DFT results

Formula & Case & Method & Remark & Infrared intensity (per cell, field normal to the surface) [km/mol] \\
\hline
α-cristobalite SiO$_{2}$(101) slab bearing 4.9 single silanols (≡Si-OH) per square nanometer of surface & band of the bend of OH bonded to Si (the lower in wavenumber of 2 such; one mode per cell) at the reacting site after the step Hf-O-H* + InMe3 → Hf-O-InMe2* + CH4 (earlier: HfCl4 binds at O-H and loses Cl as HCl, then H2O replaces the grafted group's Cl with OH, releasing HCl (three times)), supercell cross-section 1.6 nm² & rev-vdW-DF2 & not checked against measurements; the product may have lower forms & 68 \\